Computed values

According to r2SCAN meta-GGA, YPt2Si (space group Pnma) has a shear modulus of 56 GPa and a Young's modulus of 149 GPa.
According to r2SCAN+rVV10, trigonal Ba6 Br2 Cl1 N3 (space group P-3m1, #164) has a bulk modulus of 45 GPa.
According to r2SCAN meta-GGA, SrNiSi3 (space group I4mm) has a volume of 17.0 Å³ per atom.
According to r2SCAN+rVV10, ilmenite-type CuVO3 (space group R-3, #148) has a shear modulus of 44 GPa and a Young's modulus of 122 GPa.
According to HSEsol, orthorhombic O4 Ti2 V1 (space group Fdd2, #43) has a calculated band gap of 1.24 eV.
At the r2SCAN meta-GGA level, a tetragonal Ba8 Hf1 O24 Ti7(100) slab (space group I4mm, #107) shows a surface energy of 1.14 J/m².
According to r2SCAN meta-GGA, Fe3Al2Ge4 (space group Cmcm) has a density of 6.79 g/cm³ and a cohesive energy of 4.05 eV/atom.
At the r2SCAN meta-GGA level, monoclinic Fe7 Ga3 (space group C2/m, #12) shows a largest atomic moment of 2.72 μB, a magnetisation of 1.67 T, a size of the spin polarisation at Fermi level of 20 % and a lead of parallel spins over the best other order of 46 meV per magnetic atom.
At the r2SCAN meta-GGA level, a tetragonal Ba1 Ge2 Mn2(001) slab (space group I4/mmm, #139) shows a work function of 1.60 eV.
According to r2SCAN meta-GGA, a rhombohedral Cd3 In1 Y4(0001) slab (space group R-3m, #166) has a surface energy of 1.15 J/m².
According to r2SCAN meta-GGA, CdAlSbTe (space group R3m) has a volume of 32.0 Å³ per atom.
According to G0W0 with the Wannier-Mott model (from r2SCAN), monoclinic In1 S1 Te1 (space group P21/c, #14) (remark: estimated for the indirect exciton, with the direct one at 1.71 eV, and with the binding by the Wannier-Mott model) has a calculated optical gap by G0W0 and the Bethe-Salpeter equation of 1.52 eV.
According to r2SCAN meta-GGA, a monoclinic Al1 Fe3 Mn1(011) slab (space group P21/c, #14) has a work function of 3.99 eV.
According to r2SCAN meta-GGA, a marcasite-type ruthenium diphosphide(010) slab has a surface energy of 1.72 J/m².
At the r2SCAN+rVV10 level, rhombohedral Ba1 Te2 Tl2 (space group R-3m, #166) shows a bulk modulus of 25 GPa.
According to r2SCAN meta-GGA, monoclinic Al1 O9 V3 (space group C2/c, #15) has a volume of 14.5 Å³ per atom.
At the the RPA on the volume (on r2SCAN's orbitals) level, cubic Hg1 Mg3 Te4 (space group P-43m, #215) shows a volume by the RPA of 33.62 Å³ per atom.
According to r2SCAN meta-GGA, Ca2AgZn3 (space group Cm) has a shear modulus of 22 GPa and a Young's modulus of 57 GPa.
At the the RPA on formation and cohesion (on r2SCAN's orbitals) level, rhombohedral Ge3 Rh2 (space group R-3c, #167) shows a cohesive energy by the RPA of 4.80 eV per atom and a formation energy by the RPA of -0.22 eV per atom.
At the r2SCAN meta-GGA level, orthorhombic Sc3 Te1 (space group Cmcm, #63) shows a bulk modulus of 69 GPa.
According to the Wannier-Mott model (on r2SCAN's masses and permittivity), orthorhombic Cl1 Ga1 Te1 (space group Pnnm, #58) (remark: by the Wannier-Mott model) has a calculated binding energy of the exciton that the optical gap counts of 0.08 eV.
At the diffusion Monte Carlo on cohesion (with LDA's fixed nodes) level, Al2S3 (space group R-3c) shows a cohesive energy by diffusion Monte Carlo of 4.42 eV per atom. Experiment gives Al2S3 (P61) a cohesive energy of 4.59 eV per atom (heats of formation).
According to diffusion Monte Carlo on cohesion (with LDA's fixed nodes, against r2SCAN+rVV10), cubic potassium hexabromoselenate (K2SeBr6) (space group Fm-3m, #225) has a correction by diffusion Monte Carlo to the cohesive energy of -0.17 eV per atom.
At the r2SCAN meta-GGA level, AcGaO3 (space group Pm-3m) shows a calculated band gap of 3.92 eV.
According to the RPA on formation and cohesion (on r2SCAN's orbitals), tetragonal Hg1 Se4 Sn1 Tl2 (space group I-42m, #121) (remark: from white Sn) has a formation energy by the RPA of -0.45 eV per atom.
According to AFQMC on cohesion (with the RPA's size correction), orthorhombic Ca1 I4 Li2 (space group Cmmm, #65) has a cohesive energy by AFQMC of 3.174 eV per atom and a share of the cohesive energy that comes from correlation of 31 %.
At the r2SCAN meta-GGA level, cubic Al16 Rh7 Zr6 (space group Fm-3m, #225) shows a volume of 15.9 Å³ per atom.
According to HSE06 hybrid DFT, monoclinic Cl1 Te1 (space group C2/m, #12) has a calculated least direct gap of 1.58 eV.
At the r2SCAN+rVV10 level, β-PdZn (space group P4/mmm, #123) shows a density of 10.35 g/cm³, an energy above competing phases of -70 meV/atom, a cohesive energy of 3.65 eV/atom and a states at Fermi level of 0.20 per eV per atom.
According to diffusion Monte Carlo on cohesion (with LDA's fixed nodes, against r2SCAN+rVV10), monoclinic Al1 N3 Si1 Sr1 (space group P21, #4) has a correction by diffusion Monte Carlo to the cohesive energy of -0.16 eV per atom.
At the learned potential, on a structure that it relaxed and DFT didn't level, a tetragonal Co4 Fe1(310) slab (space group I4/m, #87) shows an adsorption energy of S by a learned potential, on a structure that it relaxed and DFT didn't of -2.30 eV.
According to r2SCAN meta-GGA, hexagonal Al13 La16 (space group P-62m, #189) (remark: the magnetic order is undecided) has a largest atomic moment of 0.12 μB, a magnetisation of 0.01 T, a size of the spin polarisation at Fermi level of 4 % and a lead of parallel spins over the best other order of 2 meV per magnetic atom.